Compound; Symmetry; Case; Method; Remark; Result
hP12-tungsten diboride; P63/mmc; C_B center (site 3 of 3), 1 out of 32; r²SCAN; -; substitution energy 3.13 eV
Mg2InSn; Cmmm; Pb substituting for Mg, 25% Pb; revPBE+D3(BJ); doubtful: the k-mesh, or the interpolation on it, may be too coarse; DOS within ~0.4 eV of EF 0.438 states/eV per atom